DFT results

SrAuGa2Sn intermetallic (Imm2), (100) facet, film 6.5 angstroms in thickness by GGA-PBEsol (remark: doubtful) → N(E) within ~0.2 eV of EF 0.575 states/eV per atom
BaAg3In intermetallic, (100)-oriented film, approx. thickness 8 Å, Cu instead of the outermost Ag by GGA-PBEsol → N(E) within ~0.2 eV of EF 0.525 states/eV per atom
palladium tin selenide (PdSnSe2) (R-3m), (11-20) facet, film 7.9 angstroms in thickness by GGA-PBEsol → N(E) within ~0.2 eV of EF 0.631 states/eV per atom
Mg5In2Sn2, (001) film, about 12 Å thick (on the ordered crystal's own axes) by HSE (remark: doubtful) → N(E) within ~0.2 eV of EF 0.319 states/eV per atom
TaW5Mo (Fmm2) by r²SCAN → N(E) within ~0.2 eV of EF 0.383 states/eV per atom
Ag3Cu intermetallic (P63/mmc), (10-10) facet, film 9.7 angstroms in thickness by GGA-PBEsol → N(E) within ~0.2 eV of EF 0.279 states/eV per atom
IrNiO4, (010) film, about 12 Å thick ({110} on the underlying tetragonal axes), with S for the outermost O by r²SCAN → N(E) within ~0.2 eV of EF 0.454 states/eV per atom, spin polarisation near the Fermi level 39.96 %, maximum local spin moment 1.422 Bohr magnetons
palladium telluride (Pd2Te3) (R-3m) by GGA-PBEsol → N(E) within ~0.2 eV of EF 0.381 states/eV per atom
ZrAgAl intermetallic, (100)-oriented film, approx. thickness 11 Å, Pd instead of the outermost Ag by DFT-LDA → N(E) within ~0.2 eV of EF 0.758 states/eV per atom
Mg3La4Sc intermetallic (P4/mmm) by HSE → N(E) within ~0.2 eV of EF 0.850 states/eV per atom
CrB (Cmcm), (100) surface, 8.7 Å film by HISS → N(E) within ~0.2 eV of EF 0.424 states/eV per atom
LaRh2NiGa4 intermetallic (R-3m), (10-10) facet, film 6.0 angstroms in thickness by HSE → N(E) within ~0.2 eV of EF 0.469 states/eV per atom
V3Ru intermetallic (Fm-3m), (110) facet, film 8.4 angstroms in thickness by r2SCAN+SOC → N(E) within ~0.2 eV of EF 1.001 states/eV per atom
Hf4Ru3Ir intermetallic, (100)-oriented film, ~11 Å thick ({110} of the parent cubic lattice) by HSE → N(E) within ~0.2 eV of EF 0.367 states/eV per atom
SrAgCu intermetallic, (11-20)-oriented film, approx. thickness 11 Å, Pd instead of the outermost Ag by BLYP (remark: doubtful) → N(E) within ~0.2 eV of EF 0.340 states/eV per atom
Ir3Co intermetallic, (100)-oriented film, approx. thickness 8 Å, Fe instead of the outermost Co by HSE → N(E) within ~0.2 eV of EF 0.564 states/eV per atom, maximum local spin moment 3.609 Bohr magnetons